With HISS, we obtain for the (110) surface of Cs2Pd3S4 (Fmmm) (5.4 Å film) (remark: doubtful: it includes the strain energy of another functional's geometry) a surface formation energy of 0.7 J/m2.